First-principles data

## K3CaY3Sc6Ni6Bi8Se3 (P3m1, No. 156)
r²SCAN+rVV10 results
density: 6.23 g/cm³
energy above competing phases: 54 meV/atom
cohesive energy: 4.36 eV/atom
states at Fermi level: 0.13 per eV per atom

## Al3NbN4 (P63/mmc, No. 194)
r²SCAN results
density: 5.39 g/cm³
energy above competing phases: 130 meV/atom
cohesive energy: 5.97 eV/atom

## CsCu8 (P-3m1, No. 164)
r²SCAN+rVV10 results
density: 5.63 g/cm³
energy above competing phases: 86 meV/atom
cohesive energy: 3.67 eV/atom
states at Fermi level: 0.40 per eV per atom

## Li2Mg2Nb5Ir5Zn4Ga2 (Imm2)
r²SCAN results
density: 10.57 g/cm³
energy above competing phases: 49 meV/atom
cohesive energy: 4.78 eV/atom

## LaCo2AsN (Cmcm, No. 63)
r²SCAN results
density: 7.85 g/cm³
energy above competing phases: 19 meV/atom
cohesive energy: 4.95 eV/atom
states at Fermi level: 0.53 per eV per atom

## ZrN2 (I4/mcm, No. 140)
r²SCAN results
density: 6.57 g/cm³
energy above competing phases: 456 meV/atom
cohesive energy: 6.03 eV/atom
states at Fermi level: 0.13 per eV per atom

## Ga2Mo6N9 (P-62m)
r²SCAN results
density: 6.49 g/cm³
energy above competing phases: 150 meV/atom
cohesive energy: 5.31 eV/atom
states at Fermi level: 0.13 per eV per atom

## PtTl (P6/mmm, No. 191)
r²SCAN results
density: 15.16 g/cm³
energy above competing phases: 24 meV/atom
cohesive energy: 4.05 eV/atom
states at Fermi level: 0.27 per eV per atom

## HfTiTaC2N (P63mc)
r²SCAN results
density: 11.21 g/cm³
cohesive energy: 7.76 eV/atom
states at Fermi level: 0.09 per eV per atom

## MgRu30Zn4Si (P-1, No. 2)
r²SCAN results
density: 11.37 g/cm³
energy above competing phases: 57 meV/atom
cohesive energy: 5.61 eV/atom
states at Fermi level: 0.73 per eV per atom

## NaNb4In (P4/nmm, No. 129)
r²SCAN+rVV10 results
density: 6.80 g/cm³
energy above competing phases: 64 meV/atom
cohesive energy: 5.16 eV/atom
states at Fermi level: 0.80 per eV per atom

## Li2O (lithium oxide) (P4/nmm, No. 129)
r²SCAN results
density: 2.10 g/cm³
energy above competing phases: 128 meV/atom
cohesive energy: 3.85 eV/atom
experimental value: Li2O (Fm-3m): density = 2010 kg/m³ (298 K, theoretical density), cohesive energy = 279 kcal/mol (298 K)

## TiGe2NbO6 (P1, No. 1)
r²SCAN results
density: 4.22 g/cm³
energy above competing phases: 158 meV/atom
cohesive energy: 5.85 eV/atom

## TiReC2 (P63/mmc, No. 194)
r²SCAN results
density: 10.78 g/cm³
energy above competing phases: 204 meV/atom
cohesive energy: 7.14 eV/atom
states at Fermi level: 0.60 per eV per atom

## Bi4O5F2 (P21, No. 4)
r²SCAN results
density: 8.03 g/cm³
energy above competing phases: 21 meV/atom
cohesive energy: 3.90 eV/atom

## CrOCl (Pmmn)
r²SCAN results
density: 3.47 g/cm³
energy above competing phases: 19 meV/atom
cohesive energy: 4.56 eV/atom
experimental value: density = 3.5 g/cm³